{"compound": "BeP2Rb4", "space_group": "R-3m", "method": "PBEsol", "remark": "without LO-TO splitting", "maximum zone-center phonon frequency (no LO-TO splitting) [cm-1]": 849}
{"compound": "Ge4SSe2Te", "space_group": "Pm", "method": "r²SCAN+rVV10", "calculated lowest direct band-gap energy E_dir [eV]": 1.000}